Computed values

When a monoclinic Nb6C5(110) slab (13.5 Å film) is calculated with BLYP (remark: doubtful: it includes the strain energy of another functional's geometry), the surface energy σ is 2.2 J m-2.

When an orthorhombic Ta2WCN2(010) slab [Amm2, #38] (4.6 Å film) is calculated with PBE, the surface energy σ is 3.2 J m-2.

When an orthorhombic CrFeTe2(010) slab [Imm2, #44] (17.1 Å film) is calculated with PBE, the surface energy σ is 0.6 J m-2.

When an orthorhombic GaAl2Sb3(010) slab [Imm2, #44] (6.6 Å film) is calculated with MACE-MPA-0 (machine-learned potential), the surface energy σ is 0.5 J m-2.

When a tetragonal LiSc(100) slab [P4/nmm, #129] (8.0 Å film) is calculated with PBEsol, the surface energy σ is 0.9 J m-2.

We ran MACE-MPA-0+D3(BJ) (machine-learned potential) on a monoclinic Sc4InN5(100) slab [C2/m, #12] (13.8 Å film) and found that its surface energy σ is 3.4 J m-2.

When a half-Heusler VFeSb(110) slab (8.1 Å film) is calculated with PBEsol (remark: doubtful), the surface energy σ is 2.1 J m-2.

We ran PBE+D3 on a chalcopyrite MgSiAs2(110) slab [I-42d, #122] (12.6 Å film) (remark: doubtful: it includes the strain energy of another functional's geometry) and found that its surface energy σ is 0.8 J m-2.

We ran PBE on a tetragonal CuO(101) slab [P42/mmc, #131] (7.6 Å film) and found that its surface energy σ is 0.8 J m-2.

We ran MACE-MPA-0+D3(BJ) (machine-learned potential) on an orthorhombic MgSiSb2(010) slab [Pna21, #33] (13.5 Å film) and found that its surface energy σ is 0.6 J m-2.

When an orthorhombic TaW2(001) slab [Fmmm, #69] (6.7 Å film) is calculated with PET-MAD-S 1.6 (machine-learned potential), the surface energy σ is 3.5 J m-2.

We ran PBEsol on a monoclinic HfTa2Nb2C5(010) slab [Cm, #8] (4.5 Å film) and found that its surface energy σ is 2.0 J m-2.

We ran PET-OMAD-S (machine-learned potential) on a rhombohedral CdZnSeTe(11-20) slab [R3m, #160] (6.6 Å film) and found that its surface energy σ is 0.3 J m-2.

When an orthorhombic Mo2C(010) slab (9.0 Å film) is calculated with LDA (VWN) (remark: doubtful: it includes the strain energy of another functional's geometry), the surface energy σ is 3.5 J m-2.

When a monoclinic Sc3In2N5(100) slab [C2/m, #12] (9.2 Å film) is calculated with PBE (remark: doubtful: it includes the strain energy of another functional's geometry), the surface energy σ is 2.2 J m-2.

We ran PET-MAD-S 1.6 (machine-learned potential) on a tetragonal MgF2(110) slab (13.1 Å film) and found that its surface energy σ is 0.8 J m-2.

When a tetragonal WGeSi(110) slab [I4mm, #107] (13.9 Å film) is calculated with r2SCAN (remark: doubtful: it includes the strain energy of another functional's geometry), the surface energy σ is 2.1 J m-2.

When an orthorhombic CoCu3(110) slab [Pmmm, #47] (6.1 Å film) is calculated with EAM (force field), the surface energy σ is 1.6 J m-2.

We ran PET-OMat-S (machine-learned potential) on a tetragonal TiNi2AuZn2(110) slab [P4mm, #99] (8.4 Å film) and found that its surface energy σ is 1.4 J m-2.

We ran SevenNet-0 (machine-learned potential) on a trigonal Hf2CN(10-10) slab [P-3m1, #164] (11.0 Å film) and found that its surface energy σ is 2.0 J m-2.

When a hexagonal Ti2NBr(11-20) slab [P-6m2, #187] (4.6 Å film) is calculated with PBE, the surface energy σ is 0.6 J m-2.

When the (100) surface of BiCuSeO [P4/nmm] (5.8 Å film) is calculated with LDA, the surface energy σ is 0.7 J m-2.

When a hexagonal MoAl5(10-10) slab [P6322, #182] (8.5 Å film) is calculated with LDA (remark: doubtful: it includes the strain energy of another functional's geometry), the surface energy σ is 2.2 J m-2.

We ran PET-OMat-S (machine-learned potential) on a rhombohedral MgAl2N2(11-20) slab [R-3m, #166] (6.1 Å film) and found that its surface energy σ is 1.7 J m-2.

We ran revPBE on a rhombohedral Pb2TeS(11-20) slab [R-3m, #166] (8.9 Å film) (remark: doubtful: it includes the strain energy of another functional's geometry) and found that its surface energy σ is 0.1 J m-2.

We ran PBE on a hexagonal TaNb2N3(10-10) slab [P-62m, #189] (8.9 Å film) and found that its surface energy σ is 2.5 J m-2.

We ran PBE+D3 on a trigonal SnO2(0001) slab [P3221, #154] (8.5 Å film) (remark: doubtful: it includes the strain energy of another functional's geometry) and found that its surface energy σ is 0.5 J m-2.

We ran LDA on a tetragonal PtCuAl4(100) slab [I422, #97] (12.1 Å film) and found that its surface energy σ is 1.6 J m-2.

We ran PBEsol on a tetragonal Cs2SnBrCl5(100) slab [I4mm, #107] (14.8 Å film) and found that its surface energy σ is 0.1 J m-2.

We ran PBE on an α-cristobalite SiO2(100) slab (10.2 Å film) and found that its surface energy σ is 1.9 J m-2. Measurements on SiO2 (phase not stated) find a mean surface energy of 0.307 J/m² (silica).

We ran PBEsol on a tetragonal NbRh(110) slab [P4/mmm, #123] (6.0 Å film) and found that its surface energy σ is 2.7 J m-2.

When a cubic TlCl(001) slab [Fm-3m, #225] (6.5 Å film) is calculated with WC (remark: doubtful: it includes the strain energy of another functional's geometry), the surface energy σ is 0.1 J m-2.